{"formula": "the gas-phase dissociative ionization e⁻ + BH3(NHMe2) → BH3⁺ + HNMe2 + 2 e⁻", "xc": "r2SCAN-D4//ωB97X-D3(BJ)", "remark": "not checked against measurements", "thermochemical threshold energy at 0 K [eV]": 13.28}
{"formula": "aqueous cleavage of the Hf-N bond of Hf(NH2)3-NHHf(NH2)3 (a cluster model of a nitrogen-rich nitride of Hf) by H2O2 (keeping its O-O bond)", "case": "3 additional explicit waters, etchant concentration 1 mol/L, via initial coordination of the entering group to the metal", "xc": "LC-ωPBE-D3(BJ)/SMD//B3LYP-D4", "remark": "this method missed its lab check; the change with temperature is unreliable; rough, as its top isn't a saddle; the metal has fewer neighbors than in many solids, so may react far more easily than its film; the metal may hold too few waters; ωB97M-V's barriers on metals are below measured ones; forms with a further bridge, which can be much lower, were left out", "log10 of the Eyring rate per bond in s⁻¹ (80 °C, 1 mol/L of etchant)": 4.9}
{"formula": "perovskite SrTiO3 supercell of 8 formula units with 1 Ti replaced by Zn and another 2 by Ta", "case": "most favorable arrangement found, cell and ions relaxed, space group P1, referred to pseudo-cubic axes a ≤ b ≤ c", "xc": "PBEsol on r2SCAN+rVV10 geometries", "remark": "not checked against measurements; its symmetry isn't settled", "mean Born effective charge of Sr along a [e]": 2.54, "mean Born effective charge of Sr along b [e]": 2.54, "mean Born effective charge of Sr along c [e]": 2.64, "mean Born effective charge of Ti along a [e]": 6.61, "mean Born effective charge of Ti along b [e]": 6.62, "mean Born effective charge of Ti along c [e]": 6.44}
{"formula": "bulk crystalline LaF3", "sg": "P-3c1", "case": "etch reaction LaF3(s) + 2 CH3COOH(g) → LaF(CH3COO)2(g) + 2 HF(g)", "xc": "ωB97M-V//r2SCAN+rVV10", "remark": "only r2SCAN+rVV10 has a lab check's verdict", "overall reaction energy per atom removed [eV]": 4.34}
{"formula": "monoclinic Ga2O3", "case": "gallium-site chromium (Cr_Ga), charge +2, spin 1/2, on the Ga site with 4 O at a mean 1.84 Å, about Cs symmetry, nucleus: Ga with 6 O at 1.91 to 2.14 Å, 3.4 Å from the atom with the most spin, mean of 2 alike", "xc": "DD-PBE0 on HSE06 geometries", "remark": "the isotropic part lacks core polarization", "isotropic ⁶⁹Ga hyperfine coupling a [MHz]": 8.92, "axial ⁶⁹Ga hyperfine coupling b (A∥ = a + 2b) [MHz]": 0.45}
{"formula": "reaction Ru(C6H6)* + O* → Ru* + cyclo[CH(O)CHCHCHCHCH]* on Ru(0001)", "xc": "harmonic transition-state theory on optB88-vdW//rev-vdW-DF2", "remark": "the same calculation in rev-vdW-DF2 missed its lab check on barriers; the saddle is only one stage's, and another may be higher; the barrier may be too low, as DFT didn't follow the whole path; DFT didn't follow the whole path", "log10 of the forward rate constant in s⁻¹ (200 °C, per site at unit coverages)": -13.8, "log10 of the forward rate constant in s⁻¹ (300 °C, per site at unit coverages)": -9.5, "log10 of the forward rate constant in s⁻¹ (400 °C, per site at unit coverages)": -6.5, "log10 of the backward rate constant in s⁻¹ (300 °C, per site at unit coverages)": 1.1}
{"formula": "an isolated pair of neutral K and Hg atoms", "case": "lowest electronic state found, spin-unrestricted", "xc": "scalar-relativistic Hartree-Fock", "remark": "unlike r2SCAN's", "net number of unpaired spins (0.45 Å apart)": 3}
{"formula": "CF2CCHC(CF2)OH* on Al-terminated θ-CuAl2(001)", "xc": "r2SCAN+rVV10//rev-vdW-DF2", "remark": "the same calculation in rev-vdW-DF2 missed its lab check; some starts fell apart, so it may be short-lived", "adsorption energy (negative if bound) [eV]": -3.40, "formation energy (against H2O(g), CH4(g), HF(g) and H2(g)) [eV]": 8.98}